1. beryllium-doped HfO2 in the polar Pca2_1 phase, Be on 9.38% of cation sites with compensating V_O on 4.69% of O sites, zero stress, single Hf29Be3O61 SQS, single domain, axis 1 ∥ long axis, axis 3 ∥ P (fluorite reference): DFT-PBEsol (remark: not checked against measurements; the polar phase is strongly distorted; a more distorted form of the stress-free polar phase is lower) elastic constant C11 322 GPa, elastic constant C22 357 GPa, elastic constant C33 355 GPa, elastic constant C23 116 GPa, elastic constant C13 109 GPa, elastic constant C12 119 GPa
2. reaction Ta(N(CH3)2)2* → Ta(CH3NCH2)(N(CH3)2)* + H* on Al-terminated Al3Ta(110): optB88-vdW//rev-vdW-DF2 (remark: this method puts whole depositions too far uphill) reaction energy (each species adsorbed separately) -0.01 eV
3. the reaction cyclo[CH2CHCHCHCHCH]* → C6H6* + H* on Cu(111): rev-vdW-DF2 C-H distance in the transition state (breaking bond) 1.39 Å, magnitude of the transition state's imaginary frequency (rigid slab) 929 cm-1, net Bader charge on the adsorbate in the transition state -0.13 e, zero-point correction to the forward barrier -0.16 eV
4. H_i in low-density a-InGaZnO4 (ρ = 5.53 g/cm³): DFT-HSE06 (remark: a learned potential made the glass; not checked against measurements; only 11 of 32 sites gave a value; in r2SCAN it would probably ionise first at some sites; a larger cell would probably lower r2SCAN's barrier at some sites) standard deviation over sites of the lowest single-hop barrier (charge -1, from H on metal to a hydroxyl) 0.33 eV
5. amorphous In-Ga-O with In:Ga = 1:2, In atom (neighbours O at 2.11, 2.12, 2.16, 2.22 and 2.29 Å; nearest metal In at 3.28 Å; 5.09 Å from the defect) at an O vacancy (charge +1; the missing O was bonded to 2 In and 1 Ga; nearest metals Ga at 1.9 Å, In at 2.7 Å, Ga at 3.0 Å, Ga at 3.2 Å and In at 3.2 Å): LAK on r²SCAN geometries (remark: a learned potential made the glass; it may ionize in a larger cell; this form is never the stable one in HSE06) net s spin on the atom (in its PAW sphere) 0.006 electrons, net p spin on the atom (in its PAW sphere) 0.000 electrons, net d spin on the atom (in its PAW sphere) 0.000 electrons
6. hydrogen-terminated Si(001)-2×1 surface, in-plane strain −3.0% (positive = tensile), reaction BH3(g) + H* → BH2* + H2(g) (exchange with a surface group; the two bonds swap partners) at a surface Si atom, slab model with a 2.22 nm² lateral cell: rev-vdW-DF2//r²SCAN+rVV10 (remark: not checked against measurements; other bonds change too) reaction energy (from the separated reactants to the separated products) -0.23 eV
7. cubic PdSrSi in P2_13, crystal structure from r2SCAN: HSE06 + Boltzmann transport with a constant mean free path (remark: the same calculation in r2SCAN missed its lab check) apparent carrier density from the size of the mean Hall coefficient at 295 K 0.533 ×10²² cm⁻³, Hall mobility at 295 K per nm of mean free path 2.85 cm²/(V s)
8. gaseous Si(nBu)Cl3, name: butyltrichlorosilane: binary-encounter-Bethe (BEB) theory on Hartree-Fock orbitals with an ωB97M-V threshold (remark: not checked against measurements) peak total electron-impact ionization cross section 21.6 Å², electron energy at the peak of the ionization cross section 74 eV
9. Hf–N bond cleavage in Hf(OH)3-NH2 (a cluster model of an oxidized hafnium nitride surface) by HCl in aqueous solution, reactants plus 3 explicit H2O, preformed etchant complex conc. 1 M, incoming group attaches to the metal first: ωB97M-V/SMD//B3LYP-D4 (remark: this method missed its lab check; the change with temperature is unreliable; the metal has fewer neighbors than in many solids, so may react far more easily than its film; the metal may hold too few waters; ωB97M-V's barriers on metals are below measured ones) Gibbs energy barrier at 80 °C (largest rise from the reactants or any minimum reached first) 65.3 kJ/mol, log10 of the Eyring rate per bond in s⁻¹ (80 °C, 1 mol/L of preassociated etchant) 3.2
10. subsurface interstitial H under the Pd(111) surface, 1.7 H atoms/nm², most stable site up to 2.15 Å deep: BEEF-vdW on rescaled rev-vdW-DF2 geometries (remark: the same calculation in rev-vdW-DF2 missed its lab check on pure metals) absorption energy (H taken from gaseous ½ H2, negative if exothermic) -0.01 eV, energy relative to H on the surface 0.33 eV
11. slab model of the monoclinic ZrO2 (011) surface (P21/c, free-standing, 8 cation layers), under +1.5% biaxial strain, clean surfaces: HSE06 on r²SCAN+rVV10 geometries (remark: not checked against measurements; the k-mesh can miss a band edge) electron affinity (from the bulk band edge, mean of both faces) 1.61 eV
12. W at the Σ13 (510)[001] symmetric tilt grain boundary in bcc Mo, Γ = 1/0.76 atoms/nm²: DFT-r2SCAN (remark: only its sign was checked against measurements) Rice-Wang change in the work of separation per solute atom (negative if embrittling) (solute at its most stable site on either fracture surface) -0.03 eV, change in the work of separation per area (solute at its most stable site on either fracture surface) -0.01 J/m²
13. tBuNH2 adsorbed on a free monolayer of MoS2, coverage 0.72 per nm², intact: RPBE-D3//r²SCAN+rVV10 (remark: not checked against measurements) adsorption energy (negative if bound) -0.39 eV
14. the gas-phase dissociative electron attachment e⁻ + α-terpinene → C9H13 (SMILES C[CH]C1=CC=C(C)CC1) + CH3⁻, parent molecule: 1-isopropyl-4-methyl-1,3-cyclohexadiene: ωB97M-V//ωB97X-D3(BJ) (remark: not checked against measurements) thermochemical threshold energy at 0 K 2.80 eV
15. Si2N2O in Cmc21, B on Si's site next to N on O's site, charge +2, atom: Si with 3 N at 1.65 Å, 2.1 Å from the defect: HSE06 ΔSCF on r²SCAN geometries (remark: such values missed their lab check; the ground state's spin is unsure; the frozen core may make Si's shifts 10 to 20% too large) core-level Si 2p binding-energy shift (relative to the perfect crystal) 1.82 eV
16. OH-terminated amorphous SiO2 (4.1 OH nm⁻²), tetrakis(tert-butoxo)hafnium adsorbed on a full inhibitor layer of trimethoxy(propyl)silane (bound by Si(nPr)(OMe)3 + H* → SiC5H13O2* + CH4O; 2.8 per nm²), 1.45 nm² of surface per supercell: transition-state theory on ωB97M-V//r²SCAN+rVV10 (remark: not checked against measurements; one patch of a glass that a learned potential made; the slab has a lower form; with estimated vibrations) log10 of the rate constant of molecular desorption in s⁻¹ (150 °C) 10.0, log10 of the rate constant of molecular desorption in s⁻¹ (250 °C) 12.1
17. bare Ru(0001), reaction CF3COOH → O2CCF3* + H*, 1.01 nm² cell: optB88-vdW//r²SCAN+rVV10 (remark: not checked against measurements) reaction energy (from the separated reactants to the adsorbed products, with the surface annealed) -1.97 eV
18. the aqueous cleavage of the Si-O bond of Si(CH3)(OH)2-OSiH3 (a cluster model of a low-k organosilicate) by NH2OH (by its O), 3 further explicit waters, etchant at 1 mol/L, associative path: ωB97M-V/C-PCM//B3LYP-D4 (remark: this method missed its lab check) Gibbs energy of the reactant complex relative to the separated reactants (25 °C) 26.4 kJ/mol, Gibbs energy of the first transition state relative to the separated reactants (Si-O forms, 25 °C) 62.3 kJ/mol, Gibbs energy of the intermediate relative to the separated reactants (adduct, 25 °C) 56.1 kJ/mol, Gibbs energy of the second transition state relative to the separated reactants (Si-O breaks, 25 °C) 101.0 kJ/mol, Gibbs energy of the product complex relative to the separated reactants (25 °C) 44.6 kJ/mol
19. aqueous conversion of [Cu(NO3)2(H2O)4] (octahedral, doublet, ligand bound by 2 O) to [Cu(NO3)2(H2O)3] (square pyramidal, doublet, ligand bound by 2 O), balanced by liquid water; ligand, in any protonation state: nitrate: LC-ωPBE-D3(BJ)/SMD//B3LYP-D4 with no outer waters (remark: not checked against measurements) standard Gibbs energy change at 25 °C -13.4 kJ/mol
20. an isolated pair of neutral Cu and Ge atoms, lowest electronic state found: scalar-relativistic r²SCAN highest occupied orbital energy (0.25 Å apart) -6.65 eV, highest occupied orbital energy (0.3 Å apart) -6.74 eV, highest occupied orbital energy (0.35 Å apart) -4.00 eV, highest occupied orbital energy (0.4 Å apart) -3.03 eV, highest occupied orbital energy (0.45 Å apart) -3.30 eV, highest occupied orbital energy (0.5 Å apart) -3.34 eV
21. amorphous In-Zn-O with In:Zn = 1:3, Zn atom (neighbours O at 1.93, 1.96, 1.96 and 2.06 Å; nearest metal Zn at 2.63 Å; 2.61 Å from the defect) at interstitial H (charge +1; as a hydroxyl; nearest metals Zn at 2.4 Å, Zn at 2.5 Å, Zn at 2.6 Å, In at 2.7 Å and Zn at 2.8 Å): r²SCAN ΔSCF (remark: not checked against measurements; a learned potential made the glass; includes a lasting rearrangement of the glass; without the cell's charged background, about 0.2 eV higher per unit of positive charge) core-level Zn 2p binding-energy shift (relative to its element's mean in the defect-free film) -0.33 eV
22. antipolar orthorhombic (Pbca) ZrO2 with Gd on 12.5% of the cation sites, Ge on 6.25% of the cation sites and compensating vacancies on 3.12% of the O sites, stress-free, one quasi-random Zr26Gd4Ge2O62 cell: DFT-PBEsol (remark: not checked against measurements; the polar phase is strongly distorted) energy relative to the polar Pca21 phase 4.9 meV per formula unit
23. tetragonal TiAl (titanium aluminide) in P4/mmm, one S atom captured by the Al monovacancy, S with 8 Ti and 4 Al neighbors, incl. vacancy formation, μ_S from H2S with H2 released, μ_Al from pure Al: r²SCAN+rVV10 on rescaled r²SCAN geometries (remark: not checked against measurements; run without spin, though r2SCAN would give the crystal moments) solution energy (without zero-point energy) 0.27 eV, solution energy (with zero-point energy from r2SCAN) 0.15 eV
24. zinc-blende InSb in F-43m, Te on Sb's site, with the pure elements as reservoirs: r²SCAN+rVV10 with HSE06 band edges (remark: an unsure finite-size correction; not checked against measurements) formation energy with Fermi level in mid gap -0.53 eV, most stable charge with Fermi level in mid gap 1 e
25. 3C-silicon carbide, Ti substituting for Si, most favourable atomic arrangement for each defect charge: DFT-r2SCAN (remark: not checked against measurements) isotropic principal value of the elastic dipole (positive if it expands the crystal) (charge 0) 7.5 eV
26. decomposition of MoNCl2* to MoCl2* + N* on the Mo/N-terminated (001) surface of β-Mo2N: harmonic transition-state theory on RPBE//rev-vdW-DF2 (remark: the saddle has no imaginary mode on a rigid slab; an earlier saddle may be higher) log10 of the forward rate constant in s⁻¹ (200 °C) -1.4, log10 of the forward rate constant in s⁻¹ (300 °C) 1.1, log10 of the forward rate constant in s⁻¹ (400 °C) 3.0, log10 of the backward rate constant in s⁻¹ (300 °C, per site at unit coverages) 1.8
27. Mo(CH3C(CH2)(CH3)N) adsorbed on Si-terminated tetragonal MoSi2(112): optB88-vdW//rev-vdW-DF2 (remark: the same calculation in rev-vdW-DF2 missed its lab check) formation energy (against Mo(s), CH4(g), NH3(g) and H2(g)) 2.46 eV
28. bare amorphous Al2O3, etch step HF(g) → F (on 1 Al) + H (on 1 O) (HF splitting its H-F bond, starting over Al and O), 1.11 nm² cell: rev-vdW-DF2//r²SCAN+rVV10 (remark: not checked against measurements; one patch of a glass that a learned potential made) adsorption energy before reaction (negative if bound) -0.90 eV, reaction energy (from the separated reactants to the product) -2.41 eV
29. a-In–Ga–Zn–O with cation ratio In:Ga:Zn = 5:1:3, O atom (bonded to 3 In and 1 Zn; 3.59 Å from the defect) at an O vacancy (charge +2; the missing O was bonded to 3 In and 1 Zn; nearest metals In at 2.3 Å, In at 2.3 Å, Zn at 2.6 Å, In at 2.6 Å and In at 3.7 Å): DFT-r2SCAN (remark: not checked against measurements; a learned potential made the glass; without the cell's charged background, about 0.2 eV higher per unit of positive charge; with the core hole its sign may differ) initial-state O 1s binding-energy shift (relative to its element's mean in the defect-free film) 0.08 eV, initial-state O 1s binding-energy shift (relative to the same atom without the defect) 0.10 eV
30. gaseous AlMe(tBu), name: (tert-butyl)(methyl)aluminium: binary-encounter-Bethe (BEB) theory on Hartree-Fock orbitals with an ωB97M-V threshold (remark: not checked against measurements) total electron-impact ionization cross section at 8 eV 0.375 Å², total electron-impact ionization cross section at 10 eV 0.929 Å², total electron-impact ionization cross section at 12 eV 1.63 Å², total electron-impact ionization cross section at 15 eV 3.26 Å², total electron-impact ionization cross section at 20 eV 7.23 Å², total electron-impact ionization cross section at 30 eV 12.7 Å²
31. W_3 cluster on monolayer WSe2, no reaction with the surface: DFT-PBEsol (remark: the same calculation in r2SCAN+rVV10 missed its lab check) energy of the heaped or upright form less the flat-lying form 0.01 eV
32. 2×1-reconstructed Si(001), otherwise Cl-terminated, reaction H* + H* → H2(g) (recombinative desorption) at the two atoms of one dimer (Ge-H and Ge-H), slab model with a 2.36 nm² lateral cell: transition-state theory on ωB97M-V//r²SCAN+rVV10 (remark: r2SCAN+rVV10 missed its lab check on barriers) log10 of the rate constant of crossing the barrier in s⁻¹ (400 °C) -5.2, log10 of the rate constant of crossing the barrier in s⁻¹ (600 °C) -0.8, log10 of the rate constant of crossing the barrier in s⁻¹ (800 °C) 1.9, log10 of the rate constant of crossing the barrier in s⁻¹ (1000 °C) 3.8